Computed values

With MACE-MPA-0 (machine-learned potential), we obtain for NiRhSi₂Ge₂ (Cm) an energy of mixing from RhNiSi4 and RhNiGe4 in the R-3m structure of 29.99 meV/atom.